Computed values

Formula  Space group  Method  Remark  Result
Na2CaTeS4  Imma  HSE  -  calculated minimum vertical gap between the valence and conduction bands 1.72 eV; calculated electronic band gap Eg with SOC included 1.08 eV; calculated minimum direct band gap with spin-orbit coupling 1.64 eV
LiSrC3O3N3  C2/c  HSE  -  calculated minimum vertical gap between the valence and conduction bands 5.69 eV; calculated electronic band gap Eg with SOC included 5.69 eV
Na2TiSnCl8  P2/m  r2SCAN+rVV10  -  calculated minimum vertical gap between the valence and conduction bands 0.43 eV; calculated electronic band gap Eg with SOC included 0.40 eV
ZnGa2Cl6  C2/c  HSE  -  calculated minimum vertical gap between the valence and conduction bands 4.63 eV; calculated electronic band gap Eg with SOC included 4.63 eV
MnAuPaO6  P42nm  HSE  -  calculated minimum vertical gap between the valence and conduction bands 1.13 eV
Sr3Se2S  Immm  HSE  -  calculated minimum vertical gap between the valence and conduction bands 3.60 eV; calculated electronic band gap Eg with SOC included 3.04 eV
C2H6N4S2  C2/c  HSE  -  calculated minimum vertical gap between the valence and conduction bands 4.83 eV; calculated electronic band gap Eg with SOC included 4.68 eV
KLi2VCl6  R-3  HSE  -  calculated minimum vertical gap between the valence and conduction bands 3.08 eV
Cs2RbNpBr6  P21/c  r2SCAN+rVV10  -  calculated minimum vertical gap between the valence and conduction bands 1.94 eV; calculated electronic band gap Eg with SOC included 1.79 eV
C7H8AuBrN2  P-1  HSE  -  calculated minimum vertical gap between the valence and conduction bands 4.26 eV; calculated electronic band gap Eg with SOC included 4.03 eV; calculated minimum direct band gap with spin-orbit coupling 4.10 eV
K2LiCdBr5  Cmc21  HSE  -  calculated minimum vertical gap between the valence and conduction bands 4.20 eV; calculated electronic band gap Eg with SOC included 4.06 eV; calculated minimum direct band gap with spin-orbit coupling 4.06 eV
C13H13AgN4O3S  P-1  r2SCAN+rVV10  -  calculated minimum vertical gap between the valence and conduction bands 1.88 eV
CoO2  C2/m  HSE  -  calculated minimum vertical gap between the valence and conduction bands 1.12 eV
elpasolite Cs2NaSmF6  -  r²SCAN  4f levels left out  calculated minimum vertical gap between the valence and conduction bands 7.90 eV
NiV2S4  Fd-3m  HSE  -  calculated minimum vertical gap between the valence and conduction bands 0.74 eV
KHgInCl6  P-31c  HSE  -  calculated minimum vertical gap between the valence and conduction bands 4.18 eV; calculated electronic band gap Eg with SOC included 4.15 eV; calculated minimum direct band gap with spin-orbit coupling 4.15 eV